Simulation summary

MnTiF6 [Fm-3m, No. 225], +1% uniaxial strain along [111] by MS-B86bl => volume 16 Å³/atom
SrPbP [P4/nmm, No. 129], at 3 GPa by PBEsol => volume 27 Å³/atom